Computed values

tetragonal BaPdSiGe2 [I4mm], ε_biax = +1% in the (100) plane | r2SCAN | lowest optical phonon at the zone centre (negative if imaginary): 106.0 cm⁻¹
tetragonal V3Mo5 [P4/mmm], under 12 GPa | PET-OMat-S (machine-learned potential) | lowest optical phonon at the zone centre (negative if imaginary): 71.01 cm⁻¹